DFT results

Compound, Space group, Method, Remark, Formation energy [eV/atom]
TiHf₂C₂N, P3̄m1, GGA-PBE, -, -1.26
BeZnS2, P63mc, DFT-LDA, doubtful: it includes the strain energy of another functional's geometry, -1.01